{"formula": "gaseous TeCl", "case": "name: tellurium monochloride", "xc": "ωB97M-V//ωB97X-D3(BJ)", "adiabatic electron affinity [eV]": 2.30}
{"formula": "gaseous ZnH(OtBu)", "case": "name: (tert-butoxo)hydridozinc", "xc": "r2SCAN-D4//ωB97X-D3(BJ)", "remark": "not checked against measurements; the ion is at best metastable", "adiabatic electron affinity [eV]": 0.01, "vertical detachment energy of the anion [eV]": 1.18}
{"formula": "gaseous HfI3", "case": "name: hafnium triiodide", "xc": "r2SCAN-D4//ωB97X-D3(BJ)", "remark": "not checked against measurements; a ground state's spin is unsure", "adiabatic electron affinity [eV]": 1.40}
{"formula": "gaseous [AlH3]2", "case": "name: aluminium trihydride dimer", "xc": "PBE0-D3(BJ)//ωB97X-D3(BJ)", "remark": "not checked against measurements", "adiabatic electron affinity (rearranged anion) [eV]": 0.51, "vertical detachment energy of the rearranged anion [eV]": 2.38}
{"formula": "gaseous C2F3", "case": "name: trifluorovinyl radical", "xc": "B2GP-PLYP-D3(BJ)//ωB97X-D3(BJ)", "adiabatic electron affinity [eV]": 2.32}
{"formula": "gaseous SiH(PMe3)", "case": "name: hydrido(trimethylphosphine)silicon", "xc": "ωB97M-V//ωB97X-D3(BJ)", "remark": "not checked against measurements", "adiabatic electron affinity [eV]": 0.43}
{"formula": "gaseous BO2", "case": "name: boron dioxide", "xc": "r2SCAN-D4//ωB97X-D3(BJ)", "remark": "this method's mean absolute error is over its lab check's limit", "adiabatic electron affinity [eV]": 4.05}
{"formula": "gaseous TaCl3Br", "case": "name: bromotrichlorotantalum", "xc": "B2GP-PLYP-D3(BJ)//ωB97X-D3(BJ)", "remark": "not checked against measurements; a ground state's spin is unsure", "adiabatic electron affinity [eV]": 1.81, "vertical detachment energy of the anion [eV]": 2.19}
{"formula": "gaseous ZrCp(OH)", "case": "name: (cyclopentadienyl)(hydroxo)zirconium", "xc": "CCSD(T)//ωB97X-D3(BJ)", "remark": "not checked against measurements; a ground state's spin is unsure", "adiabatic electron affinity [eV]": 0.30, "vertical detachment energy of the anion [eV]": 0.37}
{"formula": "gaseous C7H7 (SMILES C1=CC2C=C[C]1C2)", "xc": "ωB97M-V//ωB97X-D3(BJ)", "remark": "not checked against measurements", "adiabatic electron affinity [eV]": 0.65}
{"formula": "gaseous GaMe3(OH2)", "case": "name: aquatrimethylgallium", "xc": "r2SCAN-D4//ωB97X-D3(BJ)", "remark": "not checked against measurements; the ion is at best metastable; a dipole-bound anion wouldn't show in this basis", "adiabatic electron affinity (anion is a weakly bound complex of fragments) [eV]": -0.03}
{"formula": "gaseous (CH3)3CNCHCNC(CH3)3", "xc": "ωB97M-V//ωB97X-D3(BJ)", "remark": "not checked against measurements", "adiabatic electron affinity [eV]": 1.11}
{"formula": "gaseous AcOMe", "case": "name: methyl acetate", "xc": "r2SCAN-D4//ωB97X-D3(BJ)", "remark": "not checked against measurements; the ion is at best metastable", "adiabatic electron affinity (anion is a weakly bound complex of fragments) [eV]": -0.15, "anion VDE (anion is a weakly bound complex of fragments) [eV]": 3.51}
{"formula": "gaseous MoSF", "case": "name: fluorosulfidomolybdenum", "xc": "CCSD(T)//ωB97X-D3(BJ)", "remark": "not checked against measurements; a ground state's spin is unsure", "adiabatic electron affinity [eV]": 1.61, "vertical detachment energy of the anion [eV]": 1.83}
{"formula": "gaseous LuBr", "case": "name: lutetium monobromide", "xc": "r2SCAN-D4//ωB97X-D3(BJ)", "remark": "not checked against measurements; includes a large, rough spin-orbit shift; more diffuse functions might bind the anion more", "adiabatic electron affinity [eV]": 0.62, "vertical detachment energy of the anion [eV]": 0.64}
{"formula": "gaseous TiI2", "case": "name: titanium diiodide", "xc": "r2SCAN-D4//ωB97X-D3(BJ)", "remark": "not checked against measurements; a ground state's spin is unsure", "adiabatic electron affinity [eV]": 1.77}
{"formula": "gaseous GeMe(OMe)3", "case": "name: trimethoxy(methyl)germane", "xc": "ωB97M-V//ωB97X-D3(BJ)", "remark": "not checked against measurements; the ion is at best metastable", "adiabatic electron affinity [eV]": -0.40, "vertical detachment energy of the anion [eV]": 1.74}
{"formula": "gaseous ZrEtCl2", "case": "name: dichloro(ethyl)zirconium", "xc": "CCSD(T)//ωB97X-D3(BJ)", "remark": "not checked against measurements; a ground state's spin is unsure", "adiabatic electron affinity (rearranged anion) [eV]": 1.11, "vertical detachment energy of the rearranged anion [eV]": 1.24}
{"formula": "gaseous AsH2AsH", "xc": "ωB97M-V//ωB97X-D3(BJ)", "remark": "not checked against measurements", "adiabatic electron affinity [eV]": 1.51}
{"formula": "gaseous (SiCl3)2O", "case": "name: hexachlorodisiloxane", "xc": "PBE0-D3(BJ)//ωB97X-D3(BJ)", "remark": "this method's mean absolute error is over its lab check's limit", "adiabatic electron affinity [eV]": 0.85}
{"formula": "gaseous Mn(CO)3", "case": "name: tricarbonylmanganese", "xc": "CCSD(T)//ωB97X-D3(BJ)", "remark": "not checked against measurements; spin-contaminated; a ground state's spin is unsure", "adiabatic electron affinity [eV]": 1.32}
{"formula": "gaseous Si(NsBu2)", "case": "name: (di-sec-butylamido)silicon", "xc": "PBE0-D3(BJ)//ωB97X-D3(BJ)", "remark": "not checked against measurements; a ground state's spin is unsure", "adiabatic electron affinity [eV]": 0.30, "vertical detachment energy of the anion [eV]": 0.41}
{"formula": "gaseous Se(NMe2)2", "case": "name: bis(dimethylamido)selenium", "xc": "r2SCAN-D4//ωB97X-D3(BJ)", "remark": "not checked against measurements; the ion is at best metastable", "adiabatic electron affinity [eV]": 0.31, "vertical detachment energy of the anion [eV]": 1.38}
{"formula": "gaseous CH3NC(CH3)CHC(CH3)NCH2", "xc": "ωB97M-V//ωB97X-D3(BJ)", "remark": "not checked against measurements", "adiabatic electron affinity [eV]": 0.43}